First-principles data

UYRb2Te4 (P2/m, no. 10) | r2SCAN+rVV10 | formation energy: -1.4 eV/atom
SnAuSr2 (P21/m, no. 11) | r²SCAN | formation energy: -0.8 eV/atom
IrLaGe (Pnma, no. 62) | r²SCAN | formation energy: -0.9 eV/atom
GaMgF5 (C2221, no. 20) | r²SCAN | formation energy: -3.3 eV/atom